DFT results

Calculations on Lu2WO6 (space group No. 121) with TASK yield a calculated band gap of 4.89 eV.

With GAM, we obtain for ZrSc2Pt3Pd3In3 (space group No. 44) a volume of 18.4 Å³/atom.